DFT results

According to PBEsol on r2SCAN+rVV10 geometries, layered perovskite Sr₄Ti₃O₁₀ (Ruddlesden-Popper type) with Ca occupying 2 of the Sr sites in every 2 formula units (lowest arrangement found, stress-free, space group Pc, the ideal Ruddlesden-Popper cell's axes a ≤ b) (remark: not checked against measurements; the Ruddlesden-Popper cell can't hold tilts that may lower it) has a mean Born effective charge of Ca along a of 2.33 e, a mean Born effective charge of Ca along b of 2.33 e, a mean Born effective charge of Ca along c of 3.07 e, a mean Born effective charge of Sr along a of 2.49 e, a mean Born effective charge of Sr along b of 2.49 e and a mean Born effective charge of Sr along c of 2.51 e.

At the PBEsol on r2SCAN+rVV10 geometries level, Ca₅Zr₄O₁₃ in the Ruddlesden-Popper structure (cell and ions fully relaxed at 0 GPa, Cmc2₁, Ruddlesden-Popper prototype axes ordered a ≤ b) (remark: not checked against measurements) shows a mean Born effective charge of Ca along a of 2.40 e, a mean Born effective charge of Ca along b of 2.40 e, a mean Born effective charge of Ca along c of 2.43 e, a mean Born effective charge of Zr along a of 5.79 e, a mean Born effective charge of Zr along b of 5.79 e and a mean Born effective charge of Zr along c of 5.45 e.